TaIr2RuSi2 (I4mm); DFT (r2SCAN); mean atomic volume 13.7 A^3/atom
Ta3Cr(110) slab (P4/mmm, tetragonal), d_slab = 6.7 Å; DFT (LDA); workfunction 4.56 eV
Sc3Ru3Ge2Si (P-62m), neutral Sc vacancy, 27-atom cell; DFT (LDA); DOS near EF (about ±0.4 eV) 0.477 states/eV per atom
PtNi3CuAl3 (P4mm, tetragonal); DFT-PBEsol; DOS near EF (about ±0.4 eV) 0.426 states/eV per atom
Cu2HgGeS3Se (Cm); DFT (r2SCAN); lattice parameter a 7.895 Å; unit cell dimension b 7.879 Å; unit cell dimension c 6.593 Å
δ-Pd2Al3, cobalt atom occupying a palladium lattice site, 1 out of 18; SOGGA; substitutional energy 0.77 eV
V3Ru4Ni (I4/mmm, tetragonal); DFT (r2SCAN); lattice parameter a 4.211 Å; unit cell dimension c 11.77 Å; ρ_calc 9.800 g/cm3; mean nearest-neighbor separation 2.503 Å; shortest nearest-neighbor distance 2.473 Å
Mg3Si2 (P43212); DFT (r2SCAN); DOS near EF (about ±0.4 eV) 0.274 states/eV per atom
TaNi6Ga (P4/mmm, tetragonal), tungsten atom occupying a tantalum lattice site, 1 out of 4; DFT (r2SCAN) (remark: doubtful: the average over energy may be far from the value at the Fermi level itself, and can even change the other way); DOS near EF (about ±0.4 eV) 0.425 states/eV per atom
IrCo2AgAl4(11-20) slab (R-3m, rhombohedral), d_slab = 6.3 Å; DFT (r2SCAN) (remark: doubtful); DOS near EF (about ±0.2 eV) 0.596 states/eV per atom
YNi11Si (C2/m, monoclinic); PBEsol+DMFT; largest screened d-shell local moment in the paramagnetic phase 0.240 Bohr magnetons; largest instantaneous d-shell magnetic moment 1.029 Bohr magnetons
Pt3SeS5 (Cm, monoclinic), 2D sheet, 1 monolayer; r2SCAN+D3(BJ) (remark: doubtful); CBM depth below vacuum 4.40 eV
Y4HfC4N (I4/m, tetragonal); PET-OMat-S (machine-learned potential); second-order elastic constant C44 85.75 GPa; max. Γ phonon freq. (computed cell) 496.1 cm⁻¹; ΔH_mix relative to Y4HfN5 (I4/m) and Y4HfC5 (I4/m) 4.712 meV/atom; Poisson's ratio (Hill) 0.251; isotropic aggregate VP 6.219 km s⁻¹; transverse elastic wave velocity in the polycrystal 3.584 km s⁻¹
ordered SrS0.25Se0.75 (P2/c, monoclinic); hybrid DFT (HSE06); lattice parameter a 7.610 Å; unit cell dimension b 8.788 Å; unit cell dimension c 7.607 Å; ρ_calc 4.290 g/cm3; mean nearest-neighbor separation 3.076 Å; lattice parameter β (conventional cell) 109.5 °
CuInS2 (copper indium sulfide) (Pna21, orthorhombic), (010)-oriented surface, d_slab = 15.5 Å; hybrid DFT (HSE06); calculated E_gap 1.67 eV; vs measured: bulk CuInS2 (chalcopyrite, I-42d): band gap = 1.5 eV
HfSiO4 (hafnium silicate) (I41/amd, tetragonal), gold atom occupying a hafnium lattice site, 1 out of 8; LMBJ; total spin magnetic moment of the cell 1 Bohr magnetons; maximum local spin moment 0.395 Bohr magnetons
NbIr2Co (P4/mmm, tetragonal), iron atom occupying a cobalt lattice site, 1 out of 8; hybrid DFT (HSE06); DOS near EF (about ±0.4 eV) 0.288 states/eV per atom
Mg2La8In (C2/m, monoclinic); DFT (LDA); DOS near EF (about ±0.4 eV) 1.109 states/eV per atom
Ag2Cu3, (101) film, about 8 Å thick, with Ti for the outermost Ag; hybrid DFT (HSE06) (remark: doubtful); workfunction 4.17 eV
Mg5PtZn4 (P4/mmm, tetragonal), aluminum atom occupying a magnesium lattice site (next to 6 Mg and 8 Zn), 1 out of 20; hybrid DFT (HSE06); substitutional energy 0.25 eV
PdPS (palladium phosphide sulfide) (P213, cubic), (001)-oriented surface, d_slab = 5.8 Å; DFT-PBEsol; surface energy σ 0.59 J m-2
HfRuGa5 (P4/mmm, tetragonal), neutral ruthenium on the gallium site (11-fold site), 28 atoms/cell; DFT (r2SCAN); average outward movement of the atoms coordinating the defect site -0.070 Å; displacement d_max of the most displaced host atom 0.262 Å
Zr3Pd5 (P4/mmm), (110) surface, 9.7 Å film; hybrid DFT (HSE06); DOS near EF (about ±0.2 eV) 0.512 states/eV per atom
BaPtGaPbGe (Aem2, orthorhombic); DFT (r2SCAN); DOS near EF (about ±0.4 eV) 0.372 states/eV per atom; GH 32.36 GPa; VRH Young's modulus 83.34 GPa; Poisson's ratio (Hill) 0.288; isotropic aggregate VP 3.419 km s⁻¹; transverse elastic wave velocity in the polycrystal 1.867 km s⁻¹
MoSn2O6 (P42/mnm), (001) surface, 9.7 Å film; DFT-PBEsol; magnetization M 0.00 μ_B/atom
ZrSn2S2Se4 (P3m1, trigonal), bismuth atom occupying a tin lattice site (next to 3 S and 3 Se), 1 out of 8; PET-OMat-S+D3(BJ) (machine-learned potential); substitutional energy 0.98 eV
LuPd3Au (Cm, monoclinic); DFT (r2SCAN); DOS near EF (about ±0.4 eV) 0.480 states/eV per atom; ΔH_mix relative to LuPd4 (I4/m) and LuAu4 (I4/m) -16.58 meV/atom
Ti5Nb3CN7 (Cm, monoclinic), tungsten atom occupying a niobium lattice site (site 2 of 2), 1 out of 6; hybrid DFT (HSE06); DOS near EF (about ±0.4 eV) 0.285 states/eV per atom
Ga3Al3SbP2As3 (Cm, monoclinic); PBEsol+D3(BJ) (remark: doubtful); electron band mass 0.27 mₑ
MoPtNi2 (I-4m2, tetragonal); DFT-PBEsol; DOS near EF (about ±0.2 eV) 0.784 states/eV per atom; average electron speed at the Fermi level 3.036 10⁵ m/s; GH 108.7 GPa; VRH Young's modulus 288.2 GPa; second-order elastic constant C11 349.1 GPa; second-order elastic constant C12 245.6 GPa
TaCo2B4(100) slab (Immm, orthorhombic), d_slab = 7.6 Å; PET-OMat-S (machine-learned potential); surface energy σ 3.06 J m-2
zinc-blende mercury telluride; DFT (LDA); calculated occupied-unoccupied gap 0.000 eV